Simulation summary

crystal, space group, case, theory, remark, result, experiment
tetragonal GaZnMgCuS4, #82, -, SevenNet-0 (machine-learned potential), -, G_Hill 26.46 GPa; modulus of elasticity (Hill average) 69.97 GPa; maximum zone-centre vibrational frequency of the computational cell 323.7 1/cm; excess enthalpy over a mechanical mixture of I-42m CuZn2GaS4 and I-42m CuMg2GaS4 1.055 meV/atom, -
rhombohedral ordered Ga0.2Al0.8P(11-20) surface, #160, 7.7 Å film, DFT (LDA), -, VBM depth below vacuum 5.85 eV, -
EuGe2-type CaSi2, P-3m1, "(11-20) surface, 7.8 Å film", DFT (LDA), -, mean density of states in a window of roughly ±0.2 eV centred on EF 0.344 states/eV per atom, -
orthorhombic Cd3SSeTe(100) surface, #44, 6.6 Å film, DFT (PBE), -, CBM depth below vacuum 4.15 eV, -
scheelite-type zirconium silicate(001) surface, -, 8.0 Å film, HSE06@PBE, -, "calculated direct gap Eg,dir 6.237 eV", -
cubic Tl2SnCl6 (thallium hexachlorostannate), #225, "(111) surface plane, 17.8 Å film", DFT (LDA), -, E_surf 0.14 J/m^2, -
trigonal B2NP(11-20) surface, #156, 7.2 Å film, DFT (PBE), -, CBM depth below vacuum 3.90 eV, -
η2-CuAl(100) surface, #12, 6.0 Å film, DFT (PBE), -, mean density of states in a window of roughly ±0.2 eV centred on EF 0.350 states/eV per atom, -
orthorhombic HfSiO4 (hafnium silicate), #65, "(010) surface plane, 13.0 Å film", MACE-MPA-0 (machine-learned potential), -, E_surf 1.10 J/m^2, -
InSb (indium antimonide), -, "film with its surfaces parallel to the (110) planes, about 12 Å thick, with P for the outermost Sb", HSE06@PBE, -, "calculated direct gap Eg,dir 0.552 eV", -
hcp lithium metal(0001) surface, -, 10.2 Å film, RPBE, -, WF 2.71 eV, "Li (phase not stated): work function = 2.9 eV (polycrystal, flagged as not well substantiated, field emission)"
Hf2ZrSe6, C2/m, "sheet, 2 layers", PBE0@PBE, -, calculated Eg 1.81 eV, -
Si4Ge3Sn, P3m1, "neutral Ge vacancy (next to 4 Ge), 32-atom cell, from the pure elements", LAK, doubtful: it includes the strain energy of another functional's geometry, ΔEf 2.55 eV, -
tetragonal InPb4Te5 (indium lead telluride), #139, "(100) surface plane, 4.5 Å film", DFT (PBEsol), -, mean nearest-neighbour (NN) spacing 2.995 Å; slab thickness d between the centres of the outermost atoms 4.067 Å; shortest interatomic distance d_min 2.917 Å, -
orthorhombic ordered W0.5Mo0.5Ge0.5Si1.5(010) surface, #38, 4.6 Å film, r2SCAN+rVV10, doubtful: it includes the strain energy of another functional's geometry, E_surf 2.37 J/m^2, -
rhombohedral ordered Sn0.125Si0.375Ge0.5, #160, -, DFT (PBEsol), -, length of lattice vector a 4.012 Å; cell parameter along the c axis 39.52 Å, -
monoclinic TiAl3 (titanium trialuminide), #12, "Mn_Ti, 1 in 6", DFT (r2SCAN), -, mean density of states in a window of roughly ±0.4 eV centred on EF 0.544 states/eV per atom; spin polarization near the Fermi level -0.49 %; total magnetization of the cell 2.168 μB; highest spin moment of any atom 3.355 μB, -
TaReS2Te2, Imm2, "neutral S-on-Re antisite, 24-atom cell", DFT (r2SCAN), -, average outward displacement of the defect's nearest neighbors -0.090 Å; maximum displacement of a host atom from its unrelaxed position 0.293 Å, -
Co, Fm-3m, "(111) surface, 6.0 Å film", DFT (PBEsol), -, magnetic moment per atom 1.66 Bohr magnetons per atom, -
monoclinic YScN2 (yttrium scandium nitride), #12, -, DFT (r2SCAN), -, calculated maximum bandgap in the neighbourhood of the Fermi energy 0.432 eV; calculated occupied-unoccupied gap 0.432 eV, -
monoclinic ordered BiBr0.5I2.5, #8, "2D sheet, 4 layers", PBE+D3(BJ), doubtful, VBM depth below vacuum 6.46 eV, -
orthorhombic calcium hydride, -, "Bi_Ca, 1 in 8", DFT (PBEsol), -, length of lattice vector a 5.701 Å; lattice parameter b 3.598 Å; cell parameter along the c axis 6.706 Å; ⟨d⟩ from the doped site to its 9 NNs 2.479 Å; relative variation of the volume per atom 0.391 %, -
trigonal ordered In0.5Ga0.5Sb, #156, -, DFT (PBEsol), -, formation energy from the elements -0.06 eV per atom, -
BiSbSe3, -, 2D sheet, revPBE+D3(BJ), -, VBM depth below vacuum 5.65 eV, -